## Pb3Se2Te(010) surface (space group C2/c, no. 15), 13.2 Å film
r2SCAN results
surface energy: 0.3 J/m²

## zinc blende InSb(110) surface, 11.7 Å film
r2SCAN results
remark: doubtful: it includes the strain energy of another functional's geometry
surface energy: 0.4 J/m²

## LaH3 (space group Fm-3m), (110) surface, 7.9 Å film
PBE results
surface energy: 0.7 J/m²

## TiNbRu2(110) surface (space group Fm-3m, no. 225), 4.4 Å film
LDA results
remark: doubtful: it includes the strain energy of another functional's geometry
surface energy: 2.6 J/m²

## β-Ge3N4(0001) surface (space group P63/m, no. 176), 6.2 Å film
PET-OMAD-S+D3(BJ) (machine-learned potential) results
surface energy: 2.3 J/m²

## PtCuAl4(100) surface (space group I422, no. 97), 12.2 Å film
PET-OMAD-S (machine-learned potential) results
surface energy: 1.5 J/m²

## Li4Ag2PbBi(11-20) surface (space group R3m, no. 160), 7.1 Å film
r2SCAN+SOC results
remark: doubtful: it includes the strain energy of another functional's geometry
surface energy: 0.6 J/m²

## MgCd2S2Se(11-20) surface (space group P3m1, no. 156), 4.2 Å film
PET-OMat-S (machine-learned potential) results
surface energy: 0.3 J/m²

## Fe2CoNi(001) surface (space group Cmcm, no. 63), 8.1 Å film
PET-OMat-S (machine-learned potential) results
surface energy: 2.1 J/m²

## AgAl(11-20) surface (space group P-6m2, no. 187), 5.8 Å film
PBEsol results
surface energy: 1.0 J/m²

## Ga2CO(11-20) surface (space group R3m, no. 160), 8.2 Å film
MACE-MPA-0 (machine-learned potential) results
surface energy: 0.8 J/m²

## GeSiO4 (space group C2), (001) surface, 12.7 Å film
RPBE results
remark: doubtful: it includes the strain energy of another functional's geometry
surface energy: 1.1 J/m²

## V2WTi (space group Fm-3m), (110) surface, 6.5 Å film
SevenNet-0 (machine-learned potential) results
surface energy: 2.8 J/m²

## TiCrS2 (space group P-3m1), (10-10) surface, 8.8 Å film
PBE results
surface energy: 0.6 J/m²

## stishovite (SiO2), (110) facet, 11.8 Å film
LDA results
remark: doubtful: it includes the strain energy of another functional's geometry
surface energy: 1.8 J/m²
expt.: SiO2 (amorphous): mean surface energy 0.26 J/m² (296 K, total surface energy (enthalpy), heat of solution)

## PbCl2(110) surface (space group Fm-3m, no. 225), 9.8 Å film
MACE-MPA-0 (machine-learned potential) results
surface energy: 0.1 J/m²